DFT results

amorphous 3:1:1 indium-gallium-zinc oxide, O atom (bonded to 3 In and 1 Zn; 3.13 Å from the defect) at an O vacancy with one H 2.7 Å away (charge -1; as H on metal; the missing O was bonded to 2 In and 1 Ga; the metals nearest to the vacant site are In at 1.5 Å, Ga at 1.7 Å, In at 2.9 Å, Zn at 3.2 Å and In at 3.3 Å)
functional: DFT-r2SCAN
remark: such values missed their lab check; a learned potential made the glass; metals trap two of the electrons, and in HSE06 such forms are almost never as stable as charge +1; includes a lasting rearrangement of the glass
C_Q(¹⁷O): 2.43 MHz
quadrupolar asymmetry parameter ηQ: 0.42

GaN, Ca–S defect pair (Ca_{Ga}–S_{N}), spin state with total moment 1 μB for defect charge +1 and 0 μB for defect charge 0
functional: DD-r2SCAN
ΔQ (+1/0): 1.94 amu^½ Å
max. atomic displacement, +1/0: 0.13 angstrom

C (Fd-3m), vacancy of C next to a vacancy of C, net spin 0 μB at charge +2 and 1 μB at charge +1
functional: DFT-HSE06
remark: such barriers missed their lab check, and real ones can be far lower
classical hole-capture energy barrier from the crossing of the configuration-coordinate curves, initial charge +1: 0.08 eV
nonradiative hole capture barrier in the Marcus approximation, charge state +1 before capture: 0.08 eV

cubic W (Im3̄m), randomly distributed substitutional Mo on W sites, c = 25.0/100 per lattice site
functional: DFT-PBEsol
shortest Mo–Mo distance: 2.71 angstrom
smallest separation between any molybdenum atom and its nearest tungsten neighbour: 2.71 angstrom
shortest W–W distance: 2.71 angstrom

amorphous 3:1:2 indium-gallium-zinc oxide, O atom (bonded to 2 In, 1 Ga and 1 Zn; 3.16 Å from the defect) at an O vacancy with one H 2.0 Å away (charge -1; as H on metal; the missing O was bonded to 3 In; the metals nearest to the vacant site are In at 1.7 Å, In at 1.7 Å, In at 2.2 Å, Ga at 3.6 Å and Ga at 3.6 Å)
functional: DFT-r2SCAN
remark: such values missed their lab check; a learned potential made the glass; metals trap two of the electrons, and in HSE06 such forms are almost never as stable as charge +1
C_Q(¹⁷O): 4.35 MHz
quadrupolar asymmetry parameter ηQ: 0.45

a free-standing (001) film of 6 cation layers cut from tetragonal (P42/nmc) ZrO2, indexed on a 3.6 × 3.6 × 5.2 Å cell, with 2 NH3 taken up on each face per 26 Å² cell
functional: PBEsol on r2SCAN+rVV10 geometries
remark: not checked against measurements; the bare film is only metastable; it may have no barrier to the lower form; only metastable
average adsorption energy E_ads per NH₃ molecule, referenced to the clean slab (negative if favourable): -0.808 eV

tetragonal TiAl₃ (I4/mmm), interstitial He atom (Heᵢ), He dissolved from He gas into its most stable position, adjacent to 1 Ti and 4 Al
functional: RPBE on rescaled r2SCAN geometries
remark: not checked against measurements
E_sol (no ZPE): 3.48 eV
dissolution energy with r2SCAN zero-point correction: 3.59 eV

F-terminated amorphous HfO₂ (6.7 F nm⁻²), surface Hf atom (bonded to 5 O, and to F of the adsorbate; 4.0 Å below the adsorbate-free surface's top heavy atom) beside reacted XeF2 (split into Xe (with no bond to the surface) and 2 × F (on Hf)), at a coverage of 0.84/nm²
functional: r2SCAN on r2SCAN+rVV10 geometries
remark: one small patch, and a learned potential made the glass; the surface is metastable, as it has a lower form; other products may be lower
initial-state Bader charge of Hf (no core hole): 2.61 e
Bader atomic charge q(Hf) in the core-hole final state, hole charge counted: 2.77 e